DFT results

Task: estimate the MACE-MPA-0 (machine-learned potential) result for Cu substituting for Pt in YbPt2 (space group Fd-3m) (1 in 16).
Answer: substitutional energy 0.48 eV